DFT results

* gallium aluminum nitride (GaAl7N8) in Cm, Bi_Ga, ordered alloy, chemical potentials referenced to the elemental phases: DFT-HSE06 (remark: not checked against measurements) ΔH_f (E_F = E_VBM + E_g/2) 6.00 eV, favoured charge state with the Fermi energy at the middle of the band gap 1 e, formation energy in the +2 charge state with the Fermi level at the valence band maximum 1.44 eV, formation energy in the +1 charge state with the Fermi level at the valence band maximum 3.38 eV, formation energy in the 0 charge state with the Fermi level at the valence band maximum 6.00 eV, formation energy in the -1 charge state with the Fermi level at the valence band maximum 10.74 eV
* HfN in Fm-3m, O trapped at a vacancy of N, O next to 6 Hf, including the vacancy's formation, O taken from H2O with release of H2, removed N referred to the pure element: r2SCAN+rVV10 on rescaled r2SCAN geometries (remark: not checked against measurements) solution energy E_sol excluding zero-point energy 1.59 eV, solution energy including r2SCAN zero-point energy 1.35 eV
* gaseous SnMe2Cl2, name: dichlorodimethyltin: ωB97M-V//ωB97X-D3(BJ) Sn 5p contribution to the orbital occupied by the extra electron at the optimized anion geometry 37 %, Cl 3p contribution to the orbital occupied by the extra electron at the optimized anion geometry 25 %, Sn 5s contribution to the orbital occupied by the extra electron at the optimized anion geometry 23 %, C 2p contribution to the orbital occupied by the extra electron at the optimized anion geometry 8 %, RMS radius of the excess-electron orbital in the relaxed anion 2.2 angstrom
* hexagonal La2O3, V_O, O site, CN = 4 (La), d_avg = 2.39 Å, M = 1 μB (q = -1), 2 μB (q = -2), metastable at q = -1: DFT-r2SCAN (remark: one charge is never the lowest (negative U); the spin is unsure; such values missed their lab check) ΔE_rel at q = -1, initial geometry q = -2 0.77 eV, HR factor, q = -1, starting at the q = -2 geometry 24, effective phonon energy ħΩ in charge state -1, along the -1/-2 configuration coordinate 24 meV, effective phonon energy ħΩ in charge state -2, along the -1/-2 configuration coordinate 22 meV
* CH3OH adsorbed on Si-terminated NiSi2(111): optB88-vdW//rev-vdW-DF2 (remark: the same calculation in rev-vdW-DF2 missed its lab check) chemisorption or physisorption energy (negative if bound) -0.49 eV, ΔE_form with CH4, H2O and H2 gases as the energy reference 0.66 eV
* 4H-CSi in P6_3mc, V_Si–H_i complex, 4H polytype, charge -2, spin 1/2, on the quasi-cubic site of Si, about C1 symmetry, nucleus: Si with 4 C at 1.84 to 1.90 Å, 1.84 Å from the atom with the most spin: PBEsol on HSE06 geometries Voronoi atomic spin population ρ 0.017 electrons
* Ru in P6_3/mmc, B trapped at a vacancy, B coordinated by 8 Ru, vacancy formation energy included, B from B2H6 releasing H2: r2SCAN+rVV10 on rescaled r2SCAN geometries (remark: not checked against measurements) solution energy E_sol excluding zero-point energy 2.08 eV, solution energy including r2SCAN zero-point energy 1.69 eV
* the gas-phase reaction MoCl3(OH)2 → MoCl2(OH)2 + Cl: a collision-limit estimate on ωB97M-V//PBE0-D3(BJ) (remark: not checked against measurements) log10 of an upper bound on the high-pressure rate constant in s⁻¹ at 200 °C -8.3, log10 of an upper bound on the high-pressure rate constant in s⁻¹ at 300 °C -3.9, log10 of an upper bound on the high-pressure rate constant in s⁻¹ at 400 °C -0.8
* an intermediate of the gas-phase ligand exchange BBr3 + AlCl3 → BBr2Cl + AlBrCl2, singlet, with both the old and the new bonds: r2SCAN-D4//ωB97X-D3(BJ) (remark: not checked against measurements) H − H(separated reactants) at 298 K -30.1 kJ/mol
* a-In-Ga-O (cation ratio In:Ga = 2:1), O atom (bonded to 2 In and 1 Ga at 1.84 to 2.13 Å), pristine structure from quench run 2: LAK on r2SCAN geometries (remark: such values missed their lab check; a learned potential made the glass) ¹⁷O NMR quadrupolar coupling parameter C_Q 3.40 MHz
* amorphous Si3N4 slab terminated by F (4.3 per nm²) and NH (4.3 per nm²), reaction N-H* + HfCp(NMe2)3 → N-Hf(C5H5)(NMe2)2* + HNMe2 (HfCp(NMe2)3 = (cyclopentadienyl)tris(dimethylamido)hafnium), surface cell area 1.16 nm²: r2SCAN+rVV10 (remark: crowded by its periodic images; one patch of a glass that a learned potential made; other bonds change too; the slab has a lower form) partial charge of the reacting H atom at the transition state from Bader analysis 0.47 e, partial charge of the reacting Hf atom at the transition state from Bader analysis 2.39 e
* gas-phase dissociative ionization e⁻ + SbHMe2 → SbHMe + CH3⁺ + 2 e⁻: B2GP-PLYP-D3(BJ)//ωB97X-D3(BJ) (remark: not checked against measurements) thermochemical threshold E_th(0 K) 12.17 eV
* molybdenum nitride (Mo2N) in I4_1/amd, randomly placed Mo vacancies, c = 12.0/100 per lattice site, or 18% relative to Mo sites only: r2SCAN on PBEsol geometries (remark: the perfect host distorts too; even the perfect host changes shape in PBEsol, so it may not keep this structure) Fermi-level DOS per atom 0.49 states/(eV atom)
* a free-standing (111) film of 5 cation layers cut from monoclinic (P21/c) HfO2, at +1.5% biaxial strain, bare: r2SCAN+rVV10 (remark: the same calculation in HSE06 missed its lab check; the k-mesh can miss a band edge) IP (bulk VBM, average of both sides) 7.23 eV
* all-amorphous Al2O3-on-SiO2 stack, O vacancy (charge 0; 4.4 Å into the amorphous Al2O3 from the interface; nearest its centre are Al at 1.2 Å, Al at 1.6 Å and O at 2.2 Å) in a stack: PBEsol on HSE06 geometries (remark: atoms' shifts narrowly missed their lab check; one small model of the interface; includes a wider rearrangement of the stack; atoms move off their sites) initial-state O 1s binding energy shift due to the defect, for a single atom 3.4 Å from the defect centre 0.46 eV, initial-state Al 2p binding energy shift due to the defect, for a single atom 3.5 Å from the defect centre 0.08 eV, initial-state O 1s BE shift due to the defect for the atom with the lower of 2 distinct values 3.5 Å from its center 0.01 eV, defect-induced chemical shift of the oxygen 1s binding energy (initial state, one atom, higher-valued of 2 environments at 3.5 Å from the defect centre) 0.08 eV, initial-state Al 2p binding energy shift due to the defect, for a single atom 3.6 Å from the defect centre 0.27 eV
* diamond cubic Si, Zn_Si–V_Si complex, charge state -2, S = 1, approximately C_3v symmetry: r2SCAN on HSE06 geometries (remark: such values missed their lab check; not corrected for spin contamination) D_SS 520 MHz, spin-spin ZFS parameter abs(E_SS) 0.00 MHz
* the product complex of the gas-phase reaction Si(OCH3)3(CH2CH2CH3) + SiF(OSiH3)3 → SiF(OCH3)2(CH2CH2CH3) + Si(OCH3)(OSiH3)3, singlet; second reactant: a molecular model of a fluoride; surface modeled: silica: ωB97X-D3(BJ) r_Si–O (bond cleaved in the reaction) 3.32 angstrom, Mayer bond order of the Si–O bond broken in the reaction 0.00, r_Si–F (bond cleaved in the reaction) 3.16 angstrom, Mayer bond order of the Si–F bond broken in the reaction 0.00, Si–F separation for the bond created by the reaction 1.62 angstrom, Mayer bond index of the Si-F bond that the reaction creates 1.00
* pair of neutral In and Hf atoms in vacuum, lowest-energy state found, with respect to the isolated atoms: scalar-relativistic LDA (remark: not checked against measurements) interatomic potential at 0.4 Å 7855.8 eV, interatomic potential at 0.45 Å 5409.9 eV, interatomic potential at 0.5 Å 3820.0 eV, interatomic potential at 0.6 Å 2058.5 eV, interatomic potential at 0.7 Å 1174.9 eV, interatomic potential at 0.8 Å 686.9 eV
* gas-phase reaction RuCp2 + Si(NH2)4 → Ru(NH2)Cp + Si(NH2)3(cyclo[CHCHCHCHCH]), second reactant: a molecular model of an amino group; surface modeled: silicon nitride: PW6B95-D3(BJ)//ωB97X-D3(BJ) (remark: not checked against measurements; another of the model's groups binds in the highest saddle, which may lie too low) ΔH_TS (298 K, singlet, step 2 of 2, vs. separated reactants) 285.2 kJ/mol
* pair of neutral Mn and Pd atoms in vacuum, lowest-energy state found, classical scattering from the repulsive branch, as a function of c.m. collision energy: scalar-relativistic ωB97M-V (remark: not checked against measurements) momentum-transfer cross section at 100 eV 3.87 Å², momentum-transfer cross section at 300 eV 2.44 Å², momentum-transfer cross section at 1000 eV 1.38 Å², momentum-transfer cross section at 3000 eV 0.735 Å²
* regular Si–O bond near the a-SiO2/a-InGaZnO4 interface (model 2), 0.8 Å into the amorphous SiO2 from interface 2, total charge 0, reaction: Si-O + H2 → Si-H + H-O: DFT-HSE06 (remark: one path at one site in one model; an end point may not be fully relaxed; not checked against measurements) final-state energy relative to the isolated neutral site and gas-phase H2 1.64 eV
* surface reaction Al(CH3)Cl2_ads → Al(CH3)Cl_ads + Cl_ads on IrAl(110), Al/Ir termination: harmonic transition-state theory on rev-vdW-DF2 (remark: this method missed its lab check on barriers) log10 k_f(200 °C) in s⁻¹ 10.5, log10 k_f(300 °C) in s⁻¹ 11.0, log10 k_f(400 °C) in s⁻¹ 11.3, log10 of the site-normalized backward rate constant in s⁻¹ at unit coverages, 300 °C 10.8, reactive sticking coefficient at 300 °C (log10) 0.0
* amorphous In-Ga-Zn oxide (In:Ga:Zn = 10:1:1), O atom (bonded to 2 In and 1 Zn at 1.94 to 2.14 Å), defect-free, quenched sample 4: LAK on r2SCAN geometries (remark: such values missed their lab check; a learned potential made the glass) ¹⁷O NMR quadrupolar coupling parameter C_Q 3.68 MHz
* pristine NiSi(010) in the Pnma setting, where b is the smallest lattice parameter, reaction [C5H14NSi]* + HfCl4 → Cl* + [C5H14NSi]HfCl3* at a full inhibitor layer of (dimethylamino)trimethylsilane (bound by SiMe3(NMe2) → SiC5H14N* + ½ H2; 0.9 per nm²), surface cell area 1.13 nm²: r2SCAN+rVV10 (remark: the slab has a lower form) partial charge of the reacting Si atom at the transition state from Bader analysis 0.29 e, partial charge of the reacting N atom at the transition state from Bader analysis -1.49 e, partial charge of the reacting Hf atom at the transition state from Bader analysis 2.41 e, partial charge of the reacting Cl atom at the transition state from Bader analysis -0.67 e
* cleavage of the Si–O bond by aqueous F⁻ in the SiF3-OSiF3 cluster model of SiO2, associative attack at 1 molar etchant, with 3 more water molecules included explicitly: PBE0-D3(BJ)/SMD//B3LYP-D4 (remark: this method missed its lab check; the change with temperature is unreliable) lg(k/s⁻¹) per bond from Eyring theory at 80 °C and c(etchant) = 1 mol/L 6.3
* gaseous MnMe(CO)3, name: tricarbonyl(methyl)manganese: ωB97M-V//ωB97X-D3(BJ) (remark: not checked against measurements; the double hybrid and the other functionals disagree; a ground state's spin is unsure) electron affinity (vertical) 1.16 eV, EA_ad 1.52 eV
* gas-phase dissociative ionization e⁻ + InH(OEt) → In(OEt) + H⁺ + 2 e⁻: ωB97M-V//ωB97X-D3(BJ) (remark: not checked against measurements) thermochemical threshold E_th(0 K) 14.36 eV
* a-In-Zn-O (cation ratio In:Zn = 1:3), O atom (bonded to 2 In and 2 Zn; 3.50 Å from the defect) at interstitial H (charge -1; as a hydroxyl; nearest metals Zn at 2.2 Å, Zn at 2.3 Å, In at 2.5 Å, In at 2.6 Å and In at 2.6 Å): DFT-r2SCAN (remark: not checked against measurements; a learned potential made the glass; it may ionize in a larger cell; metals trap two of the electrons, and in HSE06 such forms are almost never as stable as charge +1; includes a lasting rearrangement of the glass; without the cell's charged background, about 0.2 eV higher per unit of positive charge; with the core hole its sign may differ) initial-state O 1s binding energy relative to the average for oxygen in the defect-free film -0.29 eV, initial-state contribution to the O 1s binding energy shift, referenced to the same atom with no defect present -0.32 eV
* (101)-oriented α-cristobalite SiO2 with 4.9 × 10¹⁴ surface Si-CH3 groups/cm², surface C atom (bonded to 3 H, and to N of the adsorbate; 1.9 Å above the adsorbate-free surface's top heavy atom) beside reacted N2O (turned into CH3N2O (with CH3 from the slab, on Si)), adsorbate coverage of 0.61 per nm²: HSE06 ΔSCF on r2SCAN+rVV10 geometries (remark: its lab check passed, but had no case like this; other products may be lower) E_B(C 1s) (adsorbate-free surface E_vac = 0, calibrated to one experimental line) 291.28 eV
* a-In-Zn-O (cation ratio In:Zn = 1:1), O atom (bonded to 3 In and 1 Zn at 1.95 to 2.28 Å), pristine structure from quench run 2: HSE06 on r2SCAN geometries (remark: such values missed their lab check; a learned potential made the glass) ¹⁷O NMR quadrupolar coupling parameter C_Q -2.17 MHz
* clean Si-Co-Si trilayer-terminated CoSi2(111), surface Si atom (bonded to 3 Co and 3 Si, and to Si of the adsorbate; level with the adsorbate-free surface's top heavy atom; one of 2 alike) beside reacted SiH2I2 (split into SiH2 (on Co and Si) and 2 × I (on Co and Si)), adsorbate coverage of 0.91 per nm²: r2SCAN+rVV10 (remark: other products may be lower) shortest Si–Co bond 2.21 angstrom, max. Si-Co bond distance 2.26 angstrom, minimum Si–Si bond length 2.59 angstrom, longest Si-Si bond distance 2.62 angstrom, length of the Si–Si bond to the adsorbate 2.52 angstrom
* TaF2(NH2) → TaF2 + NH2 (gas phase): CCSD(T)//ωB97X-D3(BJ) (remark: not checked against measurements; a ground state's spin is unsure) bond dissociation energy D_0 4.52 eV